Calculated properties

| compound | space group | case | experiment | theory | remark | result |
|---|---|---|---|---|---|---|
| Ti2CrPt | Fm-3m | same cell size and shape as Ti2MoPt | - | LDA (VWN) | - | net moment 0.0 μB/atom |
| NaCuSn | P6_3/mmc | - | - | SevenNet-0 (machine-learned potential) | doubtful: it relaxed to a cell whose proportions differ from the given one's by over 8% | volume 20 Å³/atom |
| ZrCoGe2Si2 | C2 | - | - | r2SCAN+rVV10 | - | energy of formation 0.0 eV/atom |
| WMoSe3S | - | nanosheet | - | PBE+SOC | doubtful | electron affinity 4.0 eV |
| Sc4YBN6 | P3m1 | - | - | MACE-MPA-0 (machine-learned potential) | - | volume 14 Å³/atom |
| cubic ScN | - | - | Debye temperature = 721 K | r2SCAN | - | Poisson's ratio (Hill average) 0.189; longitudinal speed of sound in a polycrystal 10.12 km/s; transverse speed of sound in a polycrystal 6.267 km/s; elastic Debye temperature 912.6 K |
| NbLi | Pm-3m | - | - | PBE | - | theoretical band gap 0.0 eV |
| Ta4CrC5 | R-3m | -1.5% biaxial strain in the (10-10) plane | - | PBEsol | - | volume 10 Å³/atom |